Ba₂TiPbO₆ [Fm3̄m, cubic], point defect N_O, 16.7% N doping
functional: GGA-PBEsol
length of lattice vector a: 8.311 angstrom
average distance from the dopant site to its 2 nearest neighbors: 2.090 angstrom
lattice volume change on a per-atom basis: 1.974 %

Pt₄GeSi₃ [Pm, monoclinic], point defect Cu_Si (site 3 of 3), substituted fraction x = 1/12
functional: GGA-PBE
length of lattice vector a: 5.715 angstrom
b lattice parameter: 3.599 angstrom
lattice constant c: 6.095 angstrom
average distance from the dopant site to its 8 nearest neighbors: 2.696 angstrom
lattice volume change on a per-atom basis: -0.629 %

Al₃PAs₂ [Imm2, orthorhombic], neutral point defect As_P, 30 atoms per supercell, pure elements as reference
functional: WC
remark: doubtful: it includes the strain energy of another functional's geometry
defect formation enthalpy ΔHf: 0.3 eV

2H-copper(I) aluminate [P6₃/mmc, hexagonal], neutral point defect V_Al, (0001)-oriented, in-plane biaxial strain of -2.4%, supercell size 32 atoms
functional: r²SCAN
net μ_spin per cell: 3 μB
max. atomic spin moment ms: 0.237 μB

(101̄1)-oriented AgAl surface [R3̄m, rhombohedral], d_slab = 10.2 Å
functional: PW91
computed band gap: 0.0 eV

(101̄0)-oriented HfTa₂C₃ surface [P3̄m1, trigonal], d_slab = 5.5 Å
functional: GGA-PBEsol
near-Fermi-level density of states (DOS, window half-width ≈ 0.2 eV): 0.539 states/eV per atom

AlInSc3N5 [Imm2]
functional: GGA-PBEsol
formation energy from the elements: -1.4 eV per atom

(112̄0)-oriented GaAlNAs surface [R3m, rhombohedral], d_slab = 7.1 Å
functional: GGA-PBEsol
average nearest-neighbor distance: 2.010 angstrom
slab thickness between the outermost nuclei: 6.616 angstrom
minimum interatomic distance: 1.821 angstrom